Simulation summary

| crystal | case | theory | remark | shortest nonbonded distance from H of the adsorbed species to Ti of the substrate surface [angstrom] | maximum change in Ru–C bond length upon adsorption [angstrom] | largest change in C-C bond length on adsorption [angstrom] |
|---|---|---|---|---|---|---|
| Ru(EtCp)2 adsorbed on fluorinated rutile TiO2(110), with 5.2 terminal F and 5.2 bridging F per nm² | coverage 0.87 per nm², intact | r2SCAN+rVV10 | the gap nearly closes, so it's sensitive to the cell and method; the surface is metastable, as it has a lower form | 3.18 | 0.057 | 0.013 |